formula  symmetry  method  remark  harmonic average of the effective mass of holes over crystal directions [mₑ]
orthorhombic FrKMnF5  #47  r²SCAN+rVV10  doubtful  2.580